Formula	Symmetry	Theory	Shear modulus [GPa]	Young's modulus [GPa]	experiment
MgAs4	P41212	r2SCAN+rVV10	31	78	-
Ti-Rh-In compound TiRh3In2	Cmmm, No. 65	r2SCAN meta-GGA	64	173	-
K3Yb2(PO4)3	Ia-3d	r2SCAN meta-GGA	51	130	-
tin oxide (SnO2)	P21/c, No. 14	r2SCAN+rVV10	95	247	SnO2 (P42/mnm): Young's modulus = 263 GPa (298 K); SnO2 (rutile, P42/mnm): shear modulus = 101.8 GPa
LiW4Si9P15	P-3m1, No. 164	r2SCAN+rVV10	37	91	-
Li5Ba6Cu5CdGe4Si2S24	P1, No. 1	r2SCAN meta-GGA	27	68	-
TiTa2	P42/mnm	r2SCAN meta-GGA	40	112	-
strontium gallium telluride (SrGa2Te4)	Cccm, No. 66	r2SCAN+rVV10	18	44	-
BaLa9As8SeS	Cm, No. 8	r2SCAN+rVV10	42	105	-
LiHgI3	P1	r2SCAN+rVV10	5	14	-
copper sulfide (Cu3S2)	P-421m, No. 113	r2SCAN meta-GGA	31	84	-
zirconium nitride (Zr4N3)	C2/m, No. 12	r2SCAN meta-GGA	111	284	-
KNaSr4Ti4Ta2N12	P4/nmm, No. 129	r2SCAN meta-GGA	54	141	-
Sc4N3H3	C2/m, No. 12	r2SCAN meta-GGA	86	213	-
hafnium titanium niobium carbide (Hf2TiNb4C5)	P3m1, No. 156	r2SCAN meta-GGA	150	372	-
In5Os(BO3)6	P-1, No. 2	r2SCAN meta-GGA	78	204	-
Rb2Zn3S4	Ibam	r2SCAN+rVV10	19	49	-
strontium titanium vanadium oxide (Sr2TiVO6)	I4/mmm, No. 139	r2SCAN+U	104	263	-
tantalum technetium germanide (Ta11TcGe24)	C2, No. 5	r2SCAN meta-GGA	96	238	-
α-quartz GeO2	P3121	DFT-LDA	23	58	GeO2 (amorphous, glass): Young's modulus = 43.3 GPa; GeO2 (amorphous, vitreous): shear modulus = 18.9 GPa (77 K)
zirconium nickel antimonide (Zr6NiSb2)	P-62m, No. 189	r2SCAN meta-GGA	67	170	-
Ti3Si	P42/n	r2SCAN meta-GGA	72	182	-
Ti6PdAu	Pm-3	GGA-PBEsol	65	170	-
TlPb3HfNb3O13	R3	r2SCAN meta-GGA	53	136	-
InBN2	I-42d, No. 122	r2SCAN meta-GGA	125	318	-
NiV2O6	C2/m	r2SCAN+U+rVV10	54	138	-
(N2O)(CF4)2(PF5)5	R3m, No. 160	r2SCAN+rVV10	5	14	-
rhodium zirconium oxide (RhZr24O47)	P1, No. 1	GGA-PBEsol	88	229	-
lead zinc oxide (PbZnO2)	P3121, No. 152	r2SCAN meta-GGA	27	71	-
SO3	P212121, No. 19	r2SCAN meta-GGA	7	16	-
Ni-Ga-Sn compound Ni4Ga3Sn2	I4/mmm, No. 139	GGA-PBEsol	25	68	-
PaNi5	P6/mmm	r2SCAN meta-GGA	79	209	-